Rh(Ta) Σ11 (113)/[1-10] symmetric tilt grain boundary, fcc Rh host with Ta at the boundary, one solute per 0.84 nm² of boundary area; RPBE (remark: the same calculation in r2SCAN missed its lab check); E_seg,min (from a bulk Rh substitutional site, negative if bound) -0.02 eV
gas-phase oxidative addition Rh(C2H4)(acac) + Si2H6 → Rh(C2H4)(SiH3)2(acac), acac: acetylacetonate; ωB97X-D3(BJ); Hirshfeld partial charge on the Rh atom of the first reactant 0.33 e; reacting Si–Si bond distance in reactant 2 2.33 angstrom; Si–Si Mayer BO (reacting bond of reactant 2) 0.95; Hirshfeld charge of the reacting Si atom in the second reactant 0.2 e
F-terminated m-HfO2(-111) (18.3 F nm⁻²), O atom (bonded to Ru, and to Hf of the surface) of intact adsorbed RuO4, surface concentration Γ = 0.76 nm⁻²; r2SCAN ΔSCF on r2SCAN+rVV10 geometries (remark: its lab check passed, but had no case like this; the surface is metastable, as it has a lower form; a bond of the surface opens); O 1s CLS in the initial-state approximation, relative to the substrate peak 1.41 eV
gaseous Mo(MeCp)⁺, triplet, cation of: (methylcyclopentadienyl)molybdenum; ωB97M-V//ωB97X-D3(BJ) (remark: the singlet is spin-contaminated, so the true gap is probably about twice this); singlet–triplet electronic energy gap (E_S − E_T) 0.25 eV
α-quartz SiO2 in P3221, interstitial C, charge -1, spin 1/2, about C1 symmetry, nucleus: O with 2 Si at 1.61 to 1.63 Å, 2.87 Å from the atom with the most spin, the higher in isotropic coupling's size of 2 such; PBEsol on HSE06 geometries; isotropic hyperfine parameter a for ¹⁷O -6.07 MHz; axial component of the ¹⁷O hyperfine tensor, (A∥ − A_iso)/2 -3.45 MHz; ¹⁷O quadrupole coupling constant -4.77 MHz; net unpaired spin inside the atomic Voronoi polyhedron 0.022 electrons
bond scission in a free Mo(OH)4 molecule to form Mo(OH)3 and OH; r2SCAN-D4//ωB97X-D3(BJ) (remark: not checked against measurements); bond strength (BDE, 0 K) 3.67 eV
I atom elimination from VI4 upon gas-phase electron capture to leave the VI3⁻ anion; CCSD(T)//ωB97X-D3(BJ) (remark: not checked against measurements; a large triples correction); thermodynamic threshold energy at 0 K -1.28 eV
TaCl3 adsorbed on N-terminated ε-TaN(10-11); optB88-vdW//rev-vdW-DF2 (remark: the same calculation in rev-vdW-DF2 missed its lab check); chemisorption or physisorption energy (negative if bound) -5.71 eV; energy of formation from Ta(s), HCl(g) and H2(g) -5.89 eV
reaction Ru(MeCp)* → Ru* + (MeCp)* on Ru(0001); r2SCAN+rVV10//rev-vdW-DF2 (remark: this method puts whole depositions too far uphill); ΔE of reaction with adsorbates at infinite separation 0.01 eV
InGaZnO4 (amorphous), O atom (neighbours Ga at 1.83 Å (which has 3 O), Ga at 1.92 Å (5 O), Zn at 1.92 Å (4 O); 3.72 Å from the defect) at an O vacancy holding one H (charge 0; as H on metal; the missing O was bonded to 1 Ga and 2 Zn; nearest metals Zn at 1.9 Å, Ga at 1.9 Å, Zn at 2.2 Å, Ga at 2.8 Å and Zn at 2.9 Å); LAK on r2SCAN geometries (remark: not checked against measurements; a learned potential made the glass; the structure isn't a minimum in HSE06; this form is never the stable one in HSE06); oxygen-17 isotropic hyperfine coupling (HFC) -38.5 MHz; smallest-magnitude ¹⁷O A-tensor principal component -24.0 MHz; ¹⁷O HFC tensor principal value of intermediate magnitude -24.3 MHz; largest-magnitude ¹⁷O A-tensor principal component -67.2 MHz
bixbyite In2O3, point defect Ru_{In}, ground-state configuration in each charge state; HSE06 hybrid DFT (remark: the supercell may bias an open shell's anisotropy; not checked against measurements); minimum principal component of the elastic dipole tensor for q = 0 (positive = expansive) -6.6 eV; intermediate eigenvalue of the elastic dipole tensor in charge state 0 (positive for lattice expansion) -5.7 eV; largest principal value of the elastic dipole tensor in charge state 0 (positive for lattice expansion) -5.7 eV
pristine NiAl (110) facet, surface Ni atom (bonded to 6 Al and 4 Ni, and to C of the adsorbate; level with the adsorbate-free surface's top heavy atom) beside intact adsorbed CO, surface concentration Γ = 1.08 nm⁻²; RPBE ΔSCF on r2SCAN+rVV10 geometries (remark: its lab check passed, but had no case like this); Fermi-referenced Ni 2p3/2 XPS binding energy calibrated to a single measured peak 853.66 eV; binding energy offset of the nickel 2p3/2 photoemission peak from the substrate's own peak 0.79 eV
InF3 surface with (01-12) orientation, reaction In* + F* + H(Me2amd)(g) → In(Me2amd)* + HF(g) (Me2amd = N,N'-dimethylacetamidinate) at a top In atom (originally bonded to 6 F), 1.17 nm^2 surface supercell; ωB97M-V//r2SCAN+rVV10 (remark: not checked against measurements); ΔE of ligand uptake -0.77 eV
near-interface Si dangling-bond defect in HfO2/Si(001) (three Si neighbors) after substitution of B for the undercoordinated atom, depth 0.6 Å in the Si, upper (001) face against HfO2, interface 1; HISS (remark: one site in one model; shallow levels aren't counted); most stable defect charge state with the Fermi energy at the top of the silicon valence band 0.00 e; equilibrium defect charge for the Fermi level at E_C of Si -1 e
planar-constrained hexagonal h-GaN with 33.3% of the cations replaced by Y, wz (0001) in-plane lattice, ε_∥ = -1%, 1 SQS, Ga32Y16N48; DFT (PBEsol) (remark: not checked against measurements); lattice constant a 3.363 angstrom; unit-cell edge c 5.313 angstrom
a-InGaO (In:Ga = 1:1), O atom (bonded to 1 In and 2 Ga at 1.88 to 2.18 Å), pristine structure from quench run 2; r2SCAN with semicore states (remark: such values missed their lab check; a learned potential made the glass); ¹⁷O quadrupole coupling constant (C_Q) 4.58 MHz